{"formula": "Ag3TeS3F", "sg": "R3m, #160", "xc": "r2SCAN", "median of the optical transition energies [eV]": 4.923}